Simulation summary

When the reactant complex of the gas-phase oxidative addition MoCp2 + N2H4 → Mo(NH2)2Cp2 (total spin 1) is calculated with ωB97X-D3(BJ), the length of the N-N bond cleaved in the reaction is 1.43 Å, the Mayer bond index of the scissile N–N bond is 1.10, the internuclear distance R(Mo–N) for the shorter bond formed on going from reactants to products is 3.92 Å, the Mayer BO of the shorter Mo-N bond created by the reaction is 0.00, the Mo–N bond length (longer bond formed by the reaction) is 3.94 Å and the Mayer bond order of the longer Mo-N bond formed in the reaction is 0.00. We ran ωB97X-D3(BJ) on the gas-phase CuI + N₂H₄ → Cu(NH₂)₂I oxidative addition transition state (on the singlet potential energy surface) (remark: spin-contaminated) and found that its breaking-bond distance r(N–N) is 2.05 Å, its MBO of the breaking N–N bond is 0.55, its bond-forming Cu···N distance is 1.88 Å and its Mayer bond order (MBO) of the Cu–N bond being formed is 0.67.